formula	case	functional	remark	result
gas-phase reaction Al(CH3)3 + Si(OH)(OSiH3)3 → Al(CH3)2(OH) + Si(CH3)(OSiH3)3	second reactant: a molecular model of a lone silanol; surface modeled: silica	transition-state theory with Eckart tunneling on PBE0-D3(BJ)//ωB97X-D3(BJ)	not checked against measurements	log10 of the rate constant in cm³ molecule⁻¹ s⁻¹ (100 °C, high-pressure limit) -19.5; log10 of the rate constant in cm³ molecule⁻¹ s⁻¹ (200 °C, high-pressure limit) -18.9; log10 of the rate constant in cm³ molecule⁻¹ s⁻¹ (300 °C, high-pressure limit) -18.4; log10 of the rate constant in cm³ molecule⁻¹ s⁻¹ (400 °C, high-pressure limit) -18.1
gas-phase oxidative addition Ir(MeCp) + NH3 → IrH(MeCp)(NH2)	-	transition-state theory with Eckart tunneling on r2SCAN-D4//ωB97X-D3(BJ)	the same calculation in ωB97M-V missed its lab check on rates; in ωB97M-V at 300 °C it's limited by collisions, so only an upper bound; needs a change of spin, so may be far slower; overstated, as the saddle lies below the reactants; may be far slower at low pressure; strong spin-orbit coupling is left out	log10 of the rate constant in cm³ molecule⁻¹ s⁻¹ (100 °C, triplet path, high-pressure limit) -9.3; log10 of the rate constant in cm³ molecule⁻¹ s⁻¹ (200 °C, triplet path, high-pressure limit) -9.2; log10 of the rate constant in cm³ molecule⁻¹ s⁻¹ (300 °C, triplet path, high-pressure limit) -9.2; log10 of the rate constant in cm³ molecule⁻¹ s⁻¹ (400 °C, triplet path, high-pressure limit) -9.1
gas-phase reaction Al(CH3CH(CH3)O)(CH3)2 + Si(NH2)(OSiH3)3 → Al(CH3)2(NH2) + Si(OSiH3)3(OCH(CH3)2)	second reactant: a molecular model of an amino group on oxide; surface modeled: silicon oxynitride	transition-state theory with Eckart tunneling on PBE0-D3(BJ)//ωB97X-D3(BJ)	not checked against measurements; overstated, as the saddle lies below the reactants	log10 of the rate constant in cm³ molecule⁻¹ s⁻¹ (100 °C, high-pressure limit) -10.4; log10 of the rate constant in cm³ molecule⁻¹ s⁻¹ (200 °C, high-pressure limit) -10.5; log10 of the rate constant in cm³ molecule⁻¹ s⁻¹ (300 °C, high-pressure limit) -11.2; log10 of the rate constant in cm³ molecule⁻¹ s⁻¹ (400 °C, high-pressure limit) -12.1
gas-phase protolysis RuCp2 + CH3OH → Ru(CH3O)Cp + CpH	-	transition-state theory with Eckart tunneling on PBE0-D3(BJ)//ωB97X-D3(BJ)	the same calculation in ωB97M-V missed its lab check on rates	log10 of the rate constant in cm³ molecule⁻¹ s⁻¹ (100 °C, high-pressure limit) -42.0; log10 of the rate constant in cm³ molecule⁻¹ s⁻¹ (200 °C, high-pressure limit) -34.9; log10 of the rate constant in cm³ molecule⁻¹ s⁻¹ (300 °C, high-pressure limit) -30.9; log10 of the rate constant in cm³ molecule⁻¹ s⁻¹ (400 °C, high-pressure limit) -28.2
silylation channel of the gas-phase ZrF4 + Si2H6 reaction leading to Zr(SiH3)F3 + SiH3F	-	transition-state theory with Eckart tunneling on CCSD(T)//ωB97X-D3(BJ)	not checked against measurements; its basis overbinds saddles with such heavy atoms, so the barrier is probably too low	log10 of the rate constant in cm³ molecule⁻¹ s⁻¹ (100 °C, high-pressure limit) -34.0; log10 of the rate constant in cm³ molecule⁻¹ s⁻¹ (200 °C, high-pressure limit) -29.7; log10 of the rate constant in cm³ molecule⁻¹ s⁻¹ (300 °C, high-pressure limit) -26.9; log10 of the rate constant in cm³ molecule⁻¹ s⁻¹ (400 °C, high-pressure limit) -24.9
gas-phase reaction HfCp2Cl2 + Si(OH)2(OSiH3)2 → Hf(OSi(OH)(OSiH3)2)CpCl2 + CpH	second reactant: a molecular model of a geminal silanol; surface modeled: silica	transition-state theory with Eckart tunneling on r2SCAN-D4//ωB97X-D3(BJ)	not checked against measurements	log10 of the rate constant in cm³ molecule⁻¹ s⁻¹ (100 °C, high-pressure limit) -20.8; log10 of the rate constant in cm³ molecule⁻¹ s⁻¹ (200 °C, high-pressure limit) -20.2; log10 of the rate constant in cm³ molecule⁻¹ s⁻¹ (300 °C, high-pressure limit) -19.8; log10 of the rate constant in cm³ molecule⁻¹ s⁻¹ (400 °C, high-pressure limit) -19.4
abstraction reaction SiHCl3 + CH3 → SiCl3 + CH4 in the gas phase	-	transition-state theory with Eckart tunneling on CCSD(T)//ωB97X-D3(BJ)	this method's rates of abstraction were about tenfold off measurements	log10 of the rate constant in cm³ molecule⁻¹ s⁻¹ (100 °C, high-pressure limit) -16.4; log10 of the rate constant in cm³ molecule⁻¹ s⁻¹ (200 °C, high-pressure limit) -15.6; log10 of the rate constant in cm³ molecule⁻¹ s⁻¹ (300 °C, high-pressure limit) -15.0; log10 of the rate constant in cm³ molecule⁻¹ s⁻¹ (400 °C, high-pressure limit) -14.6
gas-phase reaction Ti(N(CH3)2)4 + cyclo[NHSiH2NHSiH2] → Ti(cyclo[NSiH2NHSiH2])(N(CH3)2)3 + HN(CH3)2	second reactant: a molecular model of a silazane ring of two Si; surface modeled: silicon nitride	transition-state theory with Eckart tunneling on PBE0-D3(BJ)//ωB97X-D3(BJ)	not checked against measurements; a structure keeps a stray imaginary mode	log10 of the rate constant in cm³ molecule⁻¹ s⁻¹ (100 °C, high-pressure limit) -19.5; log10 of the rate constant in cm³ molecule⁻¹ s⁻¹ (200 °C, high-pressure limit) -18.8; log10 of the rate constant in cm³ molecule⁻¹ s⁻¹ (300 °C, high-pressure limit) -18.3; log10 of the rate constant in cm³ molecule⁻¹ s⁻¹ (400 °C, high-pressure limit) -17.9
the gas-phase silylation SiH2Cl2 + SiH4 → SiH3SiHCl2 + H2	-	transition-state theory with Eckart tunneling on ωB97M-V//ωB97X-D3(BJ)	not checked against measurements	log10 of the rate constant in cm³ molecule⁻¹ s⁻¹ (100 °C, high-pressure limit) -51.7; log10 of the rate constant in cm³ molecule⁻¹ s⁻¹ (200 °C, high-pressure limit) -43.6; log10 of the rate constant in cm³ molecule⁻¹ s⁻¹ (300 °C, high-pressure limit) -38.2; log10 of the rate constant in cm³ molecule⁻¹ s⁻¹ (400 °C, high-pressure limit) -34.3
the gas-phase abstraction Pt(MeCp)(CH3)3 + NH2 → Pt(MeCp)(CH2)(CH3)2 + NH3	-	transition-state theory with Eckart tunneling on r2SCAN-D4//ωB97X-D3(BJ)	not checked against measurements	log10 of the rate constant in cm³ molecule⁻¹ s⁻¹ (100 °C, high-pressure limit) -14.1; log10 of the rate constant in cm³ molecule⁻¹ s⁻¹ (200 °C, high-pressure limit) -14.0; log10 of the rate constant in cm³ molecule⁻¹ s⁻¹ (300 °C, high-pressure limit) -13.9; log10 of the rate constant in cm³ molecule⁻¹ s⁻¹ (400 °C, high-pressure limit) -13.8
gas-phase ligand-exchange reaction TaI5 + Si2H6 → TaHI4 + SiH3SiH2I	-	transition-state theory with Eckart tunneling on PW6B95-D3(BJ)//ωB97X-D3(BJ)	not checked against measurements	log10 of the rate constant in cm³ molecule⁻¹ s⁻¹ (100 °C, high-pressure limit) -21.8; log10 of the rate constant in cm³ molecule⁻¹ s⁻¹ (200 °C, high-pressure limit) -20.3; log10 of the rate constant in cm³ molecule⁻¹ s⁻¹ (300 °C, high-pressure limit) -19.3; log10 of the rate constant in cm³ molecule⁻¹ s⁻¹ (400 °C, high-pressure limit) -18.6
the gas-phase addition RuO4 + CH3OH → RuO3(CH3O)(OH)	-	transition-state theory with Eckart tunneling on CCSD(T)//ωB97X-D3(BJ)	not checked against measurements; may be far slower at low pressure; its basis overbinds saddles with such heavy atoms, so the barrier is probably too low	log10 of the rate constant in cm³ molecule⁻¹ s⁻¹ (100 °C, high-pressure limit) -28.9; log10 of the rate constant in cm³ molecule⁻¹ s⁻¹ (200 °C, high-pressure limit) -25.7; log10 of the rate constant in cm³ molecule⁻¹ s⁻¹ (300 °C, high-pressure limit) -23.6; log10 of the rate constant in cm³ molecule⁻¹ s⁻¹ (400 °C, high-pressure limit) -22.0
vapor-phase abstraction reaction of RhCl3 with hydrogen atoms producing RhCl2 and HCl	-	transition-state theory with Eckart tunneling on CCSD(T)//ωB97X-D3(BJ)	not checked against measurements; in ωB97M-V at 300 °C it's limited by collisions, so only an upper bound; a ground state's spin is unsure; a large T1 diagnostic; needs a change of spin, so may be far slower; overstated, as the saddle lies below the reactants; its basis overbinds saddles with such heavy atoms, so the barrier is probably too low	log10 of the rate constant in cm³ molecule⁻¹ s⁻¹ (100 °C, doublet path, high-pressure limit) -8.7; log10 of the rate constant in cm³ molecule⁻¹ s⁻¹ (200 °C, doublet path, high-pressure limit) -8.6; log10 of the rate constant in cm³ molecule⁻¹ s⁻¹ (300 °C, doublet path, high-pressure limit) -8.6; log10 of the rate constant in cm³ molecule⁻¹ s⁻¹ (400 °C, doublet path, high-pressure limit) -8.5
silylation channel of the gas-phase TaF5 + Si2H6 reaction leading to Ta(SiH3)F4 + SiH3F	-	transition-state theory with Eckart tunneling on ωB97M-V//ωB97X-D3(BJ)	not checked against measurements	log10 of the rate constant in cm³ molecule⁻¹ s⁻¹ (100 °C, high-pressure limit) -29.6; log10 of the rate constant in cm³ molecule⁻¹ s⁻¹ (200 °C, high-pressure limit) -26.4; log10 of the rate constant in cm³ molecule⁻¹ s⁻¹ (300 °C, high-pressure limit) -24.3; log10 of the rate constant in cm³ molecule⁻¹ s⁻¹ (400 °C, high-pressure limit) -22.8
protonolysis reaction Pt(CH3)2(CO)2(g) + HCl(g) → Pt(CH3)Cl(CO)2(g) + CH4(g)	-	transition-state theory with Eckart tunneling on CCSD(T)//ωB97X-D3(BJ)	the same calculation in ωB97M-V missed its lab check on rates; its basis overbinds saddles with such heavy atoms, so the barrier is probably too low	log10 of the rate constant in cm³ molecule⁻¹ s⁻¹ (100 °C, high-pressure limit) -26.1; log10 of the rate constant in cm³ molecule⁻¹ s⁻¹ (200 °C, high-pressure limit) -23.4; log10 of the rate constant in cm³ molecule⁻¹ s⁻¹ (300 °C, high-pressure limit) -21.6; log10 of the rate constant in cm³ molecule⁻¹ s⁻¹ (400 °C, high-pressure limit) -20.3
protonolysis reaction SiHCl3(g) + N2H4(g) → SiHCl2NHNH2(g) + HCl(g)	-	transition-state theory with Eckart tunneling on CCSD(T)//ωB97X-D3(BJ)	the same calculation in ωB97M-V missed its lab check on rates	log10 of the rate constant in cm³ molecule⁻¹ s⁻¹ (100 °C, high-pressure limit) -20.6; log10 of the rate constant in cm³ molecule⁻¹ s⁻¹ (200 °C, high-pressure limit) -19.3; log10 of the rate constant in cm³ molecule⁻¹ s⁻¹ (300 °C, high-pressure limit) -18.4; log10 of the rate constant in cm³ molecule⁻¹ s⁻¹ (400 °C, high-pressure limit) -17.8
protonolysis reaction RhF6(g) + N2H4(g) → Rh(NH2NH)F5(g) + HF(g)	-	transition-state theory with Eckart tunneling on PW6B95-D3(BJ)//ωB97X-D3(BJ)	the same calculation in ωB97M-V missed its lab check on rates; in ωB97M-V at 300 °C it's limited by collisions, so only an upper bound; overstated, as the saddle lies below the reactants	log10 of the rate constant in cm³ molecule⁻¹ s⁻¹ (100 °C, high-pressure limit) -9.4; log10 of the rate constant in cm³ molecule⁻¹ s⁻¹ (200 °C, high-pressure limit) -9.3; log10 of the rate constant in cm³ molecule⁻¹ s⁻¹ (300 °C, high-pressure limit) -9.3; log10 of the rate constant in cm³ molecule⁻¹ s⁻¹ (400 °C, high-pressure limit) -9.3
the gas-phase ligand exchange NbF5 + SiH2Cl2 → NbClF4 + SiH2ClF	-	transition-state theory with Eckart tunneling on PW6B95-D3(BJ)//ωB97X-D3(BJ)	not checked against measurements	log10 of the rate constant in cm³ molecule⁻¹ s⁻¹ (100 °C, high-pressure limit) -20.4; log10 of the rate constant in cm³ molecule⁻¹ s⁻¹ (200 °C, high-pressure limit) -19.2; log10 of the rate constant in cm³ molecule⁻¹ s⁻¹ (300 °C, high-pressure limit) -18.3; log10 of the rate constant in cm³ molecule⁻¹ s⁻¹ (400 °C, high-pressure limit) -17.7
the gas-phase oxidative addition Ru(dmbd)(CO)2 + CH3CH2I → Ru(C2H5)(dmbd)I(CO)2	dmbd: 2,3-dimethylbutadiene	transition-state theory with Eckart tunneling on ωB97M-V//ωB97X-D3(BJ)	this method missed its lab check on rates; may be far slower at low pressure; backside and radical paths weren't searched	log10 of the rate constant in cm³ molecule⁻¹ s⁻¹ (100 °C, high-pressure limit) -24.3; log10 of the rate constant in cm³ molecule⁻¹ s⁻¹ (200 °C, high-pressure limit) -22.6; log10 of the rate constant in cm³ molecule⁻¹ s⁻¹ (300 °C, high-pressure limit) -21.4; log10 of the rate constant in cm³ molecule⁻¹ s⁻¹ (400 °C, high-pressure limit) -20.6
gas-phase reaction Hf(N(CH3)2)3Cp + Si(NH2)4 → Hf(NHSi(NH2)3)(N(CH3)2)3 + CpH	second reactant: a molecular model of an amino group; surface modeled: silicon nitride	transition-state theory with Eckart tunneling on ωB97M-V//ωB97X-D3(BJ)	not checked against measurements; another of the model's groups binds in the highest saddle, which may lie too low	log10 of the rate constant in cm³ molecule⁻¹ s⁻¹ (100 °C, high-pressure limit) -26.1; log10 of the rate constant in cm³ molecule⁻¹ s⁻¹ (200 °C, high-pressure limit) -24.2; log10 of the rate constant in cm³ molecule⁻¹ s⁻¹ (300 °C, high-pressure limit) -22.8; log10 of the rate constant in cm³ molecule⁻¹ s⁻¹ (400 °C, high-pressure limit) -21.9
silylation channel of the gas-phase SiCl(CH3)3 + Si2H6 reaction leading to CH3Si(CH3)2SiH3 + SiH3Cl	-	transition-state theory with Eckart tunneling on CCSD(T)//ωB97X-D3(BJ)	not checked against measurements	log10 of the rate constant in cm³ molecule⁻¹ s⁻¹ (100 °C, high-pressure limit) -54.4; log10 of the rate constant in cm³ molecule⁻¹ s⁻¹ (200 °C, high-pressure limit) -46.0; log10 of the rate constant in cm³ molecule⁻¹ s⁻¹ (300 °C, high-pressure limit) -40.5; log10 of the rate constant in cm³ molecule⁻¹ s⁻¹ (400 °C, high-pressure limit) -36.7
gas-phase protolysis Ni(acac)2 + HCl → Ni(acac)Cl + Hacac	Hacac: acetylacetone (enol), acac: acetylacetonate	transition-state theory with Eckart tunneling on ωB97M-V//ωB97X-D3(BJ) (ωB97X-V for some structures)	this method missed its lab check on rates; a ground state's spin is unsure; overstated, as the saddle lies below the reactants	log10 of the rate constant in cm³ molecule⁻¹ s⁻¹ (100 °C, high-pressure limit) -11.6; log10 of the rate constant in cm³ molecule⁻¹ s⁻¹ (200 °C, high-pressure limit) -11.9; log10 of the rate constant in cm³ molecule⁻¹ s⁻¹ (300 °C, high-pressure limit) -12.1; log10 of the rate constant in cm³ molecule⁻¹ s⁻¹ (400 °C, high-pressure limit) -12.2
gas-phase ligand-exchange reaction SiH(CH3)3 + SiH2Cl2 → SiHCl(CH3)2 + SiH2ClCH3	-	transition-state theory with Eckart tunneling on PW6B95-D3(BJ)//ωB97X-D3(BJ)	not checked against measurements	log10 of the rate constant in cm³ molecule⁻¹ s⁻¹ (100 °C, high-pressure limit) -45.2; log10 of the rate constant in cm³ molecule⁻¹ s⁻¹ (200 °C, high-pressure limit) -38.9; log10 of the rate constant in cm³ molecule⁻¹ s⁻¹ (300 °C, high-pressure limit) -34.7; log10 of the rate constant in cm³ molecule⁻¹ s⁻¹ (400 °C, high-pressure limit) -31.8
protonolysis reaction NbF5(g) + HI(g) → NbF4I(g) + HF(g)	-	transition-state theory with Eckart tunneling on r2SCAN-D4//ωB97X-D3(BJ)	the same calculation in ωB97M-V missed its lab check on rates	log10 of the rate constant in cm³ molecule⁻¹ s⁻¹ (100 °C, high-pressure limit) -18.0; log10 of the rate constant in cm³ molecule⁻¹ s⁻¹ (200 °C, high-pressure limit) -16.9; log10 of the rate constant in cm³ molecule⁻¹ s⁻¹ (300 °C, high-pressure limit) -16.1; log10 of the rate constant in cm³ molecule⁻¹ s⁻¹ (400 °C, high-pressure limit) -15.6